First-principles data

Compound; Space group; Case; Theory; Lowest optical phonon at the zone centre (negative if imaginary) [cm⁻¹]
AgPtZr; I4mm; on the lattice of TiPtAg; HISS; 162.6
Tl2SnMg2Te4; C2/m; -; r²SCAN; 22.04